Calculated properties

With r2SCAN shifted to the HSE06 gap, we obtain for tetragonal Cd1 K1 O2 Rb1 in I4mm a refractive index perpendicular to the c axis at 589 nm of 1.74 and a refractive index along the c axis at 589 nm of 2.06.

Calculations on tetragonal Ag1 K1 Li1 P1 S4 in I-4 with r2SCAN yield an occupied S 3p band center relative to the valence band maximum of -2.85 eV.

With r2SCAN, we obtain for triclinic Ge3 Li4 O10 Si1 in P1 an average atomic basin volume of lithium from Bader analysis of 3.1 Å^3, an average atomic basin volume of germanium from Bader analysis of 8.0 Å^3, an average atomic basin volume of silicon from Bader analysis of 2.9 Å^3 and an average atomic basin volume of oxygen from Bader analysis of 18.0 Å^3.

With r2SCAN, we obtain for Ca3PtN in Pnma an average atomic basin volume of calcium from Bader analysis of 14.2 Å^3, an average atomic basin volume of platinum from Bader analysis of 43.7 Å^3 and an average atomic basin volume of nitrogen from Bader analysis of 19.8 Å^3.

With HSE06, we obtain for rhombohedral Ag1 B2 Br8 Tl1 in R-3 a calculated minimum vertical gap between the valence and conduction bands of 4.74 eV, a calculated E_g (with SOC) of 4.39 eV and a calculated smallest same-k valence-to-conduction gap with SOC of 4.43 eV.

Calculations on Bi4SnSe7 in P-3m1 with r2SCAN+rVV10 yield an average net Bader charge per Bi atom of 1.10 e, an average net Bader charge per Sn atom of 0.96 e and an average net Bader charge per Se atom of -0.76 e.

Calculations on monoclinic Gd3 S7 Sc2 in Cm with r2SCAN yield a cell volume per atom of 21.7 Å³/atom.

With r2SCAN, we obtain for trigonal C2 La9 Sn3 in P-3m1 (remark: metallic, and in good metals electrons carry most of the heat) a bulk modulus divided by modulus of rigidity of 1.65, a longitudinal wave speed c_L of 3.64 km/s, a v_t of 2.11 km/s, a v_m of 2.34 km/s, a characteristic Debye temperature Θ of 225 K and a minimum lattice thermal conductivity κ_min of 0.46 W/m·K.

Calculations on triclinic O5 Po1 Rb4 in P-1 with r2SCAN yield an average atomic basin volume of rubidium from Bader analysis of 25.7 Å^3, an average atomic basin volume of polonium from Bader analysis of 12.8 Å^3 and an average atomic basin volume of oxygen from Bader analysis of 16.8 Å^3.

With r2SCAN, we obtain for Ta4Zn3 in P6/mmm a main component V_zz of the EFG tensor at Zn of 2.50 ×10²¹ V/m², a quadrupole asymmetry parameter for zinc of 0.04, a Zn quadrupolar coupling magnitude of 7.39 MHz and a highest pure quadrupole resonance frequency of zinc of 2.22 MHz.

Calculations on monoclinic Cs3 Er1 Sc2 Te6 in C2/m with HSE06 (remark: 4f levels left out) yield a calculated energy gap of 1.65 eV.

Calculations on triclinic C16H28O2S2Si4 in P-1 with r2SCAN+rVV10 yield a S quadrupolar coupling magnitude of 27.1 MHz and a highest pure quadrupole resonance frequency of sulfur of 13.8 MHz.

With r2SCAN, we obtain for monoclinic Hf1 Li4 O6 Rh1 in C2 a main component V_zz of the EFG tensor at Rh of -16.8 ×10²¹ V/m², a quadrupole asymmetry parameter for rhodium of 0.03, a main component V_zz of the EFG tensor at Hf of 5.90 ×10²¹ V/m², a quadrupole asymmetry parameter for hafnium of 0.29, a Hf quadrupolar coupling magnitude of 481 MHz and a highest pure quadrupole resonance frequency of hafnium of 102 MHz.

Calculations on hexagonal Al1 O2 Ti4 Zn1 in P-6m2 with r2SCAN yield an average atomic basin volume of titanium from Bader analysis of 11.1 Å^3, an average atomic basin volume of zinc from Bader analysis of 18.7 Å^3, an average atomic basin volume of aluminum from Bader analysis of 19.1 Å^3 and an average atomic basin volume of oxygen from Bader analysis of 10.1 Å^3.

With r2SCAN, we obtain for Co2PdTe4 in Fd-3m a CIE L* of 75, a color coordinate a* of 0.00, a CIELAB b* of 1 and a C* (CIELAB color) of 1.

With HSE06, we obtain for Na2ZrGeTe4 in P2/m a calculated energy gap of 0.49 eV.